compound  space group  functional  E_form [eV per atom]
Sn4GeCSi10  Pm  DFT-PBE  0.22